Within r²SCAN, a Zn atom (bonded to 4 O; 2.27 Å from the defect) at an O vacancy (charge +2; the missing O was bonded to 1 In, 1 Ga and 1 Zn; nearest metals Zn at 2.3 Å, In at 2.6 Å, Ga at 2.7 Å, Zn at 3.2 Å and In at 3.4 Å) in amorphous InGaZnO4 (remark: not checked against measurements; a learned potential made the glass; without the cell's charged background, about 0.2 eV higher per unit of positive charge; with the core hole its sign may differ) is found to have an initial-state contribution to the Zn 1s binding energy shift from the average over Zn atoms in the defect-free film of 0.12 eV and an initial-state Zn 1s core-level binding energy shift relative to the same atom in the defect-free structure of 0.22 eV.